Computed values

Compound	Symmetry	System	Theory	Result
Fe$_{2}$Mo(10-10) surface	P6$_{3}$/mmc	film thickness 4.0 Å	PBEsol+SOC	surface energy per unit area 3.33 J/m^2
Y$_{4}$BiAs$_{2}$Se	P2/m	Ta$_\text{Y}$ center (next to 3 As, 2 Bi and 1 Se), 1 out of 16	r²SCAN+SOC	density of states N(E) averaged over approximately E$_{F}$ ± 0.4 eV 0.300 states/eV per atom
BaSrSeTe	R3m	-	HSE06	calculated band gap 2.47 eV
HgI$_{2}$	-	V$_\text{I}^{0}$ center (site 1 of 3) in a sheet, simulation box of 24 atoms	r2SCAN	calculated widest gap in the density of states around E$_{F}$ 2.180 eV; calculated gap between the highest occupied and lowest unoccupied levels 0.000 eV